the aqueous cleavage of the Si-Si bond of SiH-Si at a corner of a ten-atom cage cut from silicon and capped with H, as on a (111) face (a cluster model of silicon) by water, 3 further explicit waters, in pure water, associative path; ωB97M-V/SMD//B3LYP-D4 (remark: this method missed its lab check); Gibbs energy of the reactant complex relative to the separated reactants (25 °C): 21.2 kJ/mol; Gibbs energy of the first intermediate relative to the separated reactants (adduct, 25 °C): 117.9 kJ/mol; Gibbs energy of the second transition state relative to the separated reactants (Si-Si breaks, 25 °C): 139.7 kJ/mol; Gibbs energy of the second intermediate relative to the separated reactants (with the bond broken and a new group on the center, 25 °C): 131.2 kJ/mol; Gibbs energy of the product complex relative to the separated reactants (25 °C): -21.0 kJ/mol
vacant O site near the boundary between non-crystalline HfO2 and non-crystalline In3GaZn2O8, a-In3GaZn2O8 side, 0.5 Å from interface 1, local coordination 1 Ga + 1 Hf + 1 Zn; HSE06 (remark: one site in one model; this method missed its lab check); isotropic Ga-69 hyperfine coupling of the atom with the most spin (charge state +1): 1025.9 MHz
breakdown of TiH(NH) already adsorbed on N/Ti-terminated TiN(100) into TiH* and NH*; r²SCAN+rVV10//rev-vdW-DF2 (remark: the same calculation in rev-vdW-DF2 missed its lab check); activation barrier from the adsorbed reactant: 2.46 eV
Zn/Zr co-doped zinc-blende AlN (25% Zn and 25% Zr, as fractions of cation sites), fully relaxed Al24Zn12Zr12N48 supercell, one special quasi-random structure; GGA-PBEsol (remark: not checked against measurements); lattice constant a: 4.569 Å
the gas-phase dissociative ionization e⁻ + LuCl2 → LuCl⁺ + Cl + 2 e⁻; r²SCAN-D4//ωB97X-D3(BJ) (remark: not checked against measurements); thermochemical threshold energy at 0 K: 11.68 eV
an isolated pair of neutral Li and Kr atoms, lowest electronic state found, head-on collision, by centre-of-mass energy; scalar-relativistic ωB97M-V (remark: not checked against measurements); distance of closest approach (at 1000 eV): 0.2914 Å; distance of closest approach (at 3000 eV): 0.1702 Å
Si(110) surface with Cl termination, reaction SiH2(g) + Cl* → SiH2Cl* (insertion in a surface bond) at a surface Si atom, periodic surface cell, 1.25 nm²; r²SCAN+rVV10 (remark: includes the strain of a crowded layer); Si-Si distance at the transition state (a bond that the reaction forms): 3.12 Å; Si-Cl distance at the transition state (a bond that the reaction forms): 2.37 Å; Si-Cl distance at the transition state (a bond that the reaction breaks): 2.11 Å; lower bound on the transition state's imaginary frequency: 111 cm-1
Si(nPr)Cl3 adsorbed on α-cristobalite SiO2(101) with 2.4 OSiMe3 and 2.4 OH per nm², coverage 0.61 per nm², intact; r²SCAN+rVV10 (remark: one of several forms of this termination); shortest nonbonded distance from adsorbate H to surface H: 2.15 Å; largest change in Si-Cl bond length on adsorption: 0.011 Å
HfCl(OH) + Cl⁻ channel of DEA to gaseous HfCl2(OH); CCSD(T)//ωB97X-D3(BJ) (remark: not checked against measurements; the spin-orbit correction may lower a closed shell slightly too much); thermochemical threshold energy at 0 K: 1.47 eV
NNb2 (P-31m, trigonal), Co incorporated on the Nb sublattice, Δμ_i ≤ 0 and vacancy E_f ≥ 0 as the only bounds on the rich limits, no limits from other compounds; optB86b-vdW on r²SCAN geometries (remark: not checked against measurements); solution energy (Nb-rich, Co from bulk Co): 2.42 eV; solution energy (N-rich, Co from bulk Co): 0.85 eV
hydroxylated α-Al2O3(0001) slab carrying 15.3 bridging OH groups per square nanometer of surface, F atom (bonded to C; accepting an H bond from O; one of 2 alike) of intact adsorbed CF2, surface coverage 0.73 nm⁻²; HSE06 ΔSCF on r²SCAN+rVV10 geometries (remark: not checked against measurements); core-level F 1s binding-energy shift (relative to F bonded to C in gaseous CF2): -4.93 eV
Al(CH3CH(CH2)CH3)Br2 adsorbed on Al-terminated Al3Ta(110); detailed balance with unit sticking on RPBE//rev-vdW-DF2 (remark: the same calculation in rev-vdW-DF2 missed its lab check on binding energies); log10 of the desorption rate constant in s⁻¹ (200 °C): 8.5; log10 of the desorption rate constant in s⁻¹ (300 °C): 10.2; log10 of the desorption rate constant in s⁻¹ (400 °C): 11.3
isolated neutral Cu–Pb diatomic system, lowest-energy electronic solution found, vs. two non-interacting atoms; scalar-relativistic CCSD(T) (remark: not checked against measurements; lacks spin-orbit coupling, which matters here); interaction energy (1 Å apart): 199.7 eV; interaction energy (1.1 Å apart): 125.6 eV; interaction energy (1.2 Å apart): 78.57 eV; interaction energy (1.3 Å apart): 49.32 eV; interaction energy (1.4 Å apart): 30.96 eV; interaction energy (1.5 Å apart): 19.29 eV
isolated Mo adatom on a pseudomorphic Re monolayer on Ru(0001); r²SCAN+rVV10 (remark: the added element's arrangement is assumed); distance to the nearest Re atom (at its lowest site): 2.43 Å; height above the clean surface's outermost atom (at its lowest site): 1.87 Å; Bader charge (at its lowest site): 0.31 e; magnitude of its Hirshfeld spin moment (at its lowest site): 0.00 μB; energy in the hcp hollow less that in the fcc hollow: -0.463 eV
AlN (P6_3mc, hexagonal), ordered alloy with C substituting for 1 of 8 N atoms, wurtzite structure, neutral Al8N7C cell of symmetry Cm, in tension along [0001], other stresses relaxed; GGA-PBEsol (remark: the cell distorts with no load, and only one orientation of that was followed); true tensile stress (at 15% tensile strain): 38.9 GPa; true tensile stress (at 17.5% tensile strain): 37.9 GPa
C2H5* → C2H4* + H* on Co(0001); RPBE//rev-vdW-DF2 (remark: not checked against measurements); reaction energy (each species adsorbed separately): -0.24 eV